formula; space group; method; result
hexagonal yttrium phosphate; P6₂22, no. 180; DFT (r2SCAN); "mean net atomic charge of Y from Bader analysis 2.37 e; mean net atomic charge of P from Bader analysis 3.89 e; mean net atomic charge of O from Bader analysis -1.56 e"
NiSbO₄; Imma, no. 74; r2SCAN+U; "modulus of the Ni atomic spin moment with SO coupling 0.99 μB; total spin magnetic moment with spin-orbit coupling 1.00 μB per formula unit"
La₂YAu; P4mm, no. 99; DFT (r2SCAN); mean atomic volume 31 Å3/atom
BiNiPtO₆; P4₂nm, no. 102; r2SCAN+U; "shear modulus G 65.7 GPa; Young's modulus 176 GPa; Poisson coefficient 0.34; theoretical density 8.87 g/cm^3; K 176 GPa; universal elastic anisotropy (AU) 3.9"